With r2SCAN meta-GGA, we obtain for VCoAs in Pnma a volume of 13 Å³/atom.
Calculations on Rb3Cu3Sb2 in R-3m with HSE06 hybrid DFT yield a calculated band gap of 1.9 eV.
With VASP (LDA), we obtain for 80 nm of Ge with 5×10¹⁹ cm⁻³ P on 1×10¹⁶ cm⁻³ Al, after 500 s at 560 °C an active dopant at the surface of 1.80 10¹⁹ cm⁻³.
Calculations on ZnSnF4 in P-1 with HSE06 hybrid DFT yield a calculated band gap of 4.3 eV.
With r2SCAN meta-GGA, we obtain for PdHgCd2 in Fm-3m a density of 11.67 g/cm³, an energy above competing phases of 86 meV/atom, a cohesive energy of 1.84 eV/atom and a states at Fermi level of 0.28 per eV per atom.
With r2SCAN meta-GGA, we obtain for AcNi in Cmcm a net magnetic moment of 0.0 μB/atom.
With r2SCAN meta-GGA, we obtain for LiPdH in P4/mmm a formation energy of -0.4 eV/atom.
Calculations on NdPt2Ge2 in P4/nmm with r2SCAN meta-GGA (remark: 4f levels left out) yield a calculated band gap of 0.0 eV.
With r2SCAN meta-GGA, we obtain for KTh2PaAs4 in R-3m (remark: the magnetic order is undecided) a net magnetic moment of 0.0 μB/atom.
Calculations on Li incorporated on the Be sublattice in ZnBeS2 in I-42d with the study of a defect (r2SCAN, against HSE06's band edges, with one trapped carrier's self-interaction removed) yield a defect's formation energy in mid-gap, under the growth that favours it of -0.09 eV.
With HSE06 hybrid DFT, we obtain for Ge5O8F4 in P2/m a calculated least direct gap of 4.25 eV.
With r2SCAN+rVV10, we obtain for the (101) surface of Cd2GeS4 in I-42m a semilocal ionisation energy of 6.76 eV and a semilocal electron affinity of 4.23 eV.
With DD-r2SCANH with spin-orbit coupling, we obtain for Sr3BN3 in P4/mmm a calculated band gap of 1.9 eV.
With evGW0, we obtain for calcite-type scandium borate a calculated band gap of 8.2 eV.
Calculations on Re3Ga2 in P-3m1 with r2SCAN meta-GGA yield a net magnetic moment of 0.0 μB/atom.
With B3LYP-D3(BJ) saddle energies with OrbMol vibrations in transition-state theory, we obtain for (CH3)2BCl (T = 150 °C) a log10 of the selectivity for oxide of -4.53.
Calculations on HfO2: monoclinic HfO2 with 1 C and 2 F added, structure ebe9c8 with our DFT code (PBEsol) yield an energy from the start of -3.10 eV.
With r2SCAN meta-GGA, we obtain for O1-cobalt dioxide in P-3m1 a density of 4.92 g/cm³ and a cohesive energy of 4.47 eV/atom.
Calculations on BaRh2Ge2 in I4/mmm with r2SCAN meta-GGA yield a density of 7.58 g/cm³, an energy above competing phases of -104 meV/atom, a cohesive energy of 4.96 eV/atom and a states at Fermi level of 0.22 per eV per atom.
With r2SCAN meta-GGA, we obtain for the (0001) facet of NaHf3P4 in R-3m a surface energy of 0.7 J/m2.
Experiment gives Tl3AsS4 (Pnma) a density of 6.2 g/cm³. With r2SCAN meta-GGA, we obtain for Tl3AsS4 in R3m a density of 6.24 g/cm³, an energy above competing phases of 18 meV/atom and a cohesive energy of 2.99 eV/atom.
With r2SCAN meta-GGA, we obtain for Ba3AuH5 in Cmcm a calculated band gap of 1.8 eV.
Calculations on SrBeO2 in I-42d with HSE06 hybrid DFT yield a calculated least direct gap of 6.55 eV.
With r2SCAN ΔSCF with a full core hole, we obtain for the HO-Si-Si(O)-F dimer structure (ε = +0.5%) a O 1s shift of -0.16 eV and a Si 2p shift of the right atom of 1.39 eV.
Calculations on Cu3GeS3Cl in R3m with r2SCAN meta-GGA yield a density of 4.22 g/cm³ and an energy above competing phases of 55 meV/atom.
Calculations on NaSi(CN2)N in Pca21 with r2SCAN meta-GGA yield a volume of 13 Å³/atom.
With r2SCAN+rVV10, we obtain for the (0001) facet of Cd2OCl2 in P-3m1 an ionization energy of 7.9 eV.
With HSE06+D3, we obtain for ScGaN2 in R3m a calculated least direct gap of 3.89 eV, a density of 5.18 g/cm³ and an energy above competing phases of 342 meV/atom.
Calculations on the (100) facet of LiMgPdSb in F-43m with r2SCAN+rVV10 yield a work function of 4.0 eV.
Calculations on Sc2HCl in P3m1 with r2SCAN meta-GGA yield a net magnetic moment of 0.0 μB/atom.
With r2SCAN meta-GGA, we obtain for the defect in Si with 1 extra Sb and 3 missing Si (q = +1, structure 471916) an energy from the start of 0.02 eV.
With DFT (PBE), we obtain for Y2Hf4Mo9Re3 in P-3m1 a formation energy of -0.1 eV/atom.